Computed values

compound; symmetry; system; theory; remark; electron affinity [eV]
monoclinic ordered Sn0.8Ge0.2Se2; C2/m, no. 12; two-dimensional (2D) nanosheet, 2 layers; r2SCAN+D3(BJ)-ATM; -; 5.51
monoclinic Tl2TiCl2Br4(110); C2/m, no. 12; 11.5 Å film; r2SCAN+rVV10+SOC; -; 5.03
monoclinic disodium cyanamide(100); C2/m, no. 12; 11.8 Å film; DFT (PBEsol); -; 1.69
orthorhombic ScSCl; Pmmn, no. 59; two-dimensional (2D) nanosheet, 2 layers; TPSS; -; 4.56
tetragonal BaCuBi(110); I41md, no. 109; 10.0 Å film; HISS; -; 2.97
orthorhombic phosphorus pentabromide(001); Pbcm, no. 57; 8.4 Å film; HISS+SOC; -; 3.92
MgCd2STe2; P3m1; (11-20) surface, 4.4 Å film; SG4; -; 3.31
monoclinic Cs4IrO4(010); C2/m, no. 12; 10.0 Å film; hybrid DFT (HSE06); doubtful; 2.05